Calculated properties

compound; case; theory; remark; result
bare, unpassivated amorphous Al2O3; "surface Al atom (bonded to 4 O, and to Cl of the adsorbate; 1.0 Å below the adsorbate-free surface's top heavy atom) beside intact adsorbed TiCl4, coverage 0.90 per nm²"; HSE06 ΔSCF on r²SCAN+rVV10 geometries; "its lab check passed, but had no case like this; one small patch, and a learned potential made the glass; its calibration, in a metal, may not carry over; at best metastable, as a reacted form is lower"; Al 2p3/2 core ionization energy (relative to the vacuum level of the surface with no adsorbate, calibrated using one experimental peak) 80.54 eV
adsorbate-free Al (111) facet; "surface Al atom (bonded to 9 Al, and to O of the adsorbate; 0.2 Å above the adsorbate-free surface's top heavy atom) beside intact adsorbed Si(OEt)4, coverage 0.91 per nm²"; RPBE ΔSCF on r²SCAN+rVV10 geometries; its lab check passed, but had no case like this; "Al 2p3/2 core-level binding energy (CLBE, Fermi-level reference, aligned to one measured peak) 73.08 eV; binding energy offset of the aluminum 2p3/2 photoemission peak from the substrate's own peak 0.43 eV"
AlN(10-10), with one F on each top Al and one H on each top N; "surface Al atom (bonded to F and 3 N, and to N of the adsorbate; 1.2 Å below the adsorbate-free surface's top heavy atom) beside intact adsorbed Hf(NMe2)4, coverage 1.08 per nm²"; PBEsol ΔSCF on r²SCAN+rVV10 geometries; "its lab check passed, but had no case like this; its calibration, in a metal, may not carry over"; Al 2p3/2 core ionization energy (relative to the vacuum level of the surface with no adsorbate, calibrated using one experimental peak) 80.48 eV